DFT results

HfNbO4 [Cmmm] was studied in AM05 (remark: doubtful: it includes the strain energy of another functional's geometry), where its E − E(R-3m) equals -70.11 meV atom⁻¹.
SOD-magnesium oxide was studied in r²SCAN (remark: doubtful: it includes the strain energy of another functional's geometry), where its E − E(R-3m) equals 135.4 meV atom⁻¹.